Calculated properties

AcSi7P10 (P1); r²SCAN; mean Bader charge on actinium atoms 1.99 e; mean Bader charge on silicon atoms 2.04 e; mean Bader charge on phosphorus atoms -1.63 e